Ti2Co2Cu2GaAl (P-4m2)
functional: r²SCAN
shear modulus: 81.4 GPa
Young's modulus: 208 GPa
lateral contraction ratio ν: 0.28
theoretical density: 7.02 g/cc
B: 155 GPa
universal anisotropic index: 1.1

ZrCu<sub>2</sub>Zn (P6<sub>3</sub>/mmc)
functional: r²SCAN
shear modulus: 56.3 GPa
Young's modulus: 148 GPa
lateral contraction ratio ν: 0.32
theoretical density: 7.82 g/cc
B: 135 GPa
universal anisotropic index: 0.12

C<sub>2</sub>H<sub>5</sub>O<sub>3</sub>Re (P2<sub>1</sub>/c)
functional: r2SCAN+rVV10
shear modulus: 5.9 GPa
Young's modulus: 15.4 GPa
lateral contraction ratio ν: 0.31
theoretical density: 3.81 g/cc
B: 13.3 GPa
universal anisotropic index: 1.5

Y12Co6Ga (Im-3)
functional: r²SCAN
shear modulus: 31.2 GPa
Young's modulus: 78.1 GPa
lateral contraction ratio ν: 0.25
theoretical density: 5.45 g/cc
B: 52.3 GPa
universal anisotropic index: 0.00

YP5 (P21/m)
functional: r²SCAN
shear modulus: 46.2 GPa
Young's modulus: 114 GPa
lateral contraction ratio ν: 0.23
theoretical density: 3.30 g/cc
B: 67.5 GPa
universal anisotropic index: 0.40

RhTaO<sub>4</sub> (I4<sub>1</sub>md)
functional: r²SCAN
shear modulus: 93.9 GPa
Young's modulus: 250 GPa
lateral contraction ratio ν: 0.33
theoretical density: 8.58 g/cc
B: 249 GPa
universal anisotropic index: 2.5

KLa2CuS4 (Cmcm)
functional: r2SCAN+rVV10
shear modulus: 26.1 GPa
Young's modulus: 66.8 GPa
lateral contraction ratio ν: 0.28
theoretical density: 4.14 g/cc
B: 50.5 GPa
universal anisotropic index: 0.41

Hf<sub>2</sub>MoSi<sub>2</sub> (P4/mbm)
functional: r²SCAN
shear modulus: 118 GPa
Young's modulus: 292 GPa
lateral contraction ratio ν: 0.23
theoretical density: 10.2 g/cc
B: 182 GPa
universal anisotropic index: 0.24